* Cs3K2AgBi2 (C2/m, No. 12): r2SCAN lattice parameter a 11.01 Å, cell length b 6.356 Å, length of lattice vector c 10.69 Å, volumetric mass density 4.743 g cm⁻³, avg. NN distance rNN 3.403 Å, Ag–neighbour distance averaged over the 2 closest atoms 2.773 Å
* TaCo3 (I4/mmm): PBEsol lattice parameter a 3.599 Å, length of lattice vector c 14.34 Å, volumetric mass density 12.79 g cm⁻³, avg. NN distance rNN 2.534 Å, minimum nearest-neighbour distance 2.530 Å; vs experiment: TaCo3 (α, Cu3Au type, Pm-3m): density = 12.25 g/cm³ (X-ray density, metastable phase, X-ray diffraction)
* Ba2LaFeO6 (Fm-3m, No. 225), substitutional potassium on the barium site, 1 in 8: r2SCAN (remark: not the ground state) lattice parameter a 8.389 Å, avg. dopant–NN distance (12 neighbors) 3.035 Å, volumetric strain based on volume per atom -0.095 %
* ordered GaP0.375As0.375Sb0.25 (Amm2, No. 38): r2SCAN lattice parameter a 4.033 Å, cell length b 8.068 Å, length of lattice vector c 22.79 Å
* Ti4Co7Ge6 (Im-3m, No. 229): PBEsol lattice parameter a 7.560 Å
* Mg3Pd4Al2 (P-3m1, No. 164), substitutional silver on the palladium site (8-fold site), 1 in 16: r2SCAN lattice parameter a 4.382 Å, length of lattice vector c 8.388 Å, avg. dopant–NN distance (8 neighbors) 2.718 Å, volumetric strain based on volume per atom 0.708 %
* Y2AgNi3Ge4 (C222, No. 21): PBEsol lattice parameter a 5.757 Å, cell length b 5.790 Å, length of lattice vector c 9.777 Å
* KAuCdS2 (P2/c), As substituting for S, 1 in 12: HSE06 lattice parameter a 5.587 Å, cell length b 6.959 Å, length of lattice vector c 7.284 Å, avg. dopant–NN distance (3 neighbors) 2.583 Å, volumetric strain based on volume per atom 1.313 %
* rock-salt lead telluride, substitutional arsenic on the lead site, 1 in 16: r2SCAN lattice parameter a 6.529 Å, avg. dopant–NN distance (6 neighbors) 3.156 Å, volumetric strain based on volume per atom -0.400 %
* rhombohedral Bi2Te3 (R-3m), Se substituting for Bi, 7.14% Se: r²SCAN+rVV10 lattice parameter a 4.391 Å, length of lattice vector c 31.34 Å, avg. dopant–NN distance (6 neighbors) 3.317 Å, volumetric strain based on volume per atom -0.234 %
* BeIn2SiN4 (I-42m, No. 121): HSE06 lattice parameter a 4.486 Å, length of lattice vector c 9.208 Å, volumetric mass density 5.784 g cm⁻³, avg. NN distance rNN 1.873 Å, Si–neighbour distance averaged over the 4 closest atoms 1.775 Å
* Cs2PtSSe (Imm2, No. 44), substitutional rubidium on the cesium site, 25% Rb: HSE06 lattice parameter a 3.749 Å, cell length b 10.51 Å, length of lattice vector c 7.702 Å, avg. dopant–NN distance (17 neighbors) 3.938 Å, volumetric strain based on volume per atom -2.004 %